DFT results

Task: estimate the r²SCAN result for Ce5Mn2B6 [R-3m].
Answer: average partial charge on cerium by Bader partitioning 0.70 e, average partial charge on manganese by Bader partitioning -0.06 e and average partial charge on boron by Bader partitioning -0.56 e

Task: estimate the r²SCAN result for Y2RuGeSi [C2/m].
Answer: average partial charge on yttrium by Bader partitioning 1.61 e, average partial charge on ruthenium by Bader partitioning -1.32 e, average partial charge on germanium by Bader partitioning -1.57 e and average partial charge on silicon by Bader partitioning -0.33 e

Q: What does r²SCAN give for Ca2SnN [Cmcm]?
A: The average partial charge on calcium by Bader partitioning is 1.38 e, the average partial charge on tin by Bader partitioning is -0.76 e and the average partial charge on nitrogen by Bader partitioning is -2.00 e.

Q: What does r²SCAN give for Sc4NiRu2In [R-3m]?
A: The average partial charge on scandium by Bader partitioning is 1.49 e, the average partial charge on nickel by Bader partitioning is -1.30 e, the average partial charge on ruthenium by Bader partitioning is -1.89 e and the average partial charge on indium by Bader partitioning is -0.88 e.

Q: What does r²SCAN give for Mg3Cu2Ga3 [Cmcm]?
A: The average partial charge on magnesium by Bader partitioning is 1.57 e, the average partial charge on copper by Bader partitioning is -0.99 e and the average partial charge on gallium by Bader partitioning is -0.91 e.

Q: What does r²SCAN give for Ba3Sr2Cu [C2/m]?
A: The average partial charge on barium by Bader partitioning is 0.72 e, the average partial charge on strontium by Bader partitioning is -0.31 e and the average partial charge on copper by Bader partitioning is -1.54 e.

Task: estimate the r2SCAN+rVV10 result for BaNiO3-type barium titanium selenide.
Answer: average partial charge on barium by Bader partitioning 1.52 e, average partial charge on titanium by Bader partitioning 1.70 e and average partial charge on selenium by Bader partitioning -1.07 e

Q: What does r²SCAN give for PrMg2Cu9 [P63/mmc]?
A: The average partial charge on praseodymium by Bader partitioning is 1.48 e, the average partial charge on magnesium by Bader partitioning is 1.55 e and the average partial charge on copper by Bader partitioning is -0.51 e.